{"compound": "Si dangling bond with two Ge back bonds and one O back bond near the interface between a HfO2/SiO2 stack and Si0.75Ge0.25(001) strained to the Si lattice constant", "system": "0.4 Å into the Si0.75Ge0.25 from interface 4, the lower (001) face of Si0.75Ge0.25 against SiO2, total charge 0, reaction: Si• + H2O → Si-OH + H", "method": "HSE06", "remark": "one path at one site in one model; the molecule starts bonded to another atom; the released atom ends up bonded, not free; not checked against measurements", "initial-state energy, EIS, with the lone neutral dangling bond and H2O in the gas phase as the energy zero [eV]": -1.16}
{"compound": "a C dangling bond (backed by three C, a C on a Si site of the top layer) near the interface of SiO2 on the polar faces of 4H-SiC (model 4)", "system": "0.9 Å into the 4H-SiC from interface 1, the Si face, (0001), of 4H-SiC against SiO2, total charge 0, reaction: C• + H2O → C-OH + H", "method": "HISS", "remark": "one path at one site in one model; not checked against measurements", "initial-state energy, EIS, with the lone neutral dangling bond and H2O in the gas phase as the energy zero [eV]": 0.13, "ΔETS vs. DB⁰ + H2O(g) [eV]": 2.75, "final-state energy on the reaction path, measured from the unreacted neutral dangling bond and isolated H2O [eV]": 1.67}
{"compound": "silicon dangling bond with two Si neighbors and one O neighbor, near the interface between Si(001) and HfO2", "system": "0.4 Å into the Si from interface 1, the upper (001) face of Si against HfO2, total charge 0, reaction: Si• + H2O → Si-OH + H", "method": "LC-ωPBE", "remark": "one path at one site in one model; the released atom ends up bonded, not free; an end point may not be fully relaxed; the path dips below its start; not checked against measurements", "initial-state energy, EIS, with the lone neutral dangling bond and H2O in the gas phase as the energy zero [eV]": -0.21}
{"compound": "Si dangling bond (backed by two Si and one O) near the interface of SiO2 on Si(001) (model 3)", "system": "0.7 Å into the Si from interface 2, total charge 0, reaction: Si• + H2O → Si-OH + H", "method": "LC-ωPBE", "remark": "one path at one site in one model; the released atom ends up bonded, not free; an end point may not be fully relaxed; not checked against measurements", "initial-state energy, EIS, with the lone neutral dangling bond and H2O in the gas phase as the energy zero [eV]": 1.07}
{"compound": "near-interface trivalent silicon (two Si back bonds, one O back bond), HfO2/SiO2 bilayer on Si(001)", "system": "0.5 Å into the Si from interface 4, the lower (001) face of Si against SiO2, total charge 0, reaction: Si• + H2O → Si-OH + H", "method": "RPBE", "remark": "one path at one site in one model; the released atom ends up bonded, not free; not checked against measurements", "initial-state energy, EIS, with the lone neutral dangling bond and H2O in the gas phase as the energy zero [eV]": -0.66, "ΔETS vs. DB⁰ + H2O(g) [eV]": 0.57, "final-state energy on the reaction path, measured from the unreacted neutral dangling bond and isolated H2O [eV]": -0.74}
{"compound": "silicon dangling bond with two Si neighbors and one O neighbor, near the interface between Si(001) and Al2O3", "system": "0.6 Å into the Si from interface 1, the upper (001) face of Si against Al2O3, total charge 0, reaction: Si• + H2O → Si-OH + H", "method": "RPBE", "remark": "one path at one site in one model; the released atom ends up bonded, not free; an end point may not be fully relaxed; the path dips below its start; not checked against measurements", "initial-state energy, EIS, with the lone neutral dangling bond and H2O in the gas phase as the energy zero [eV]": 0.48}
{"compound": "a Ge dangling bond (backed by two Ge and one O) near the interface of GeO2 on Ge(001)", "system": "0.9 Å into the Ge from interface 1, total charge 0, reaction: Ge• + H2O → Ge-OH + H", "method": "r²SCAN+rVV10", "remark": "one path at one site in one model; the released atom ends up bonded, not free; an end point may not be fully relaxed; the path dips below its start; not checked against measurements", "initial-state energy, EIS, with the lone neutral dangling bond and H2O in the gas phase as the energy zero [eV]": -0.21}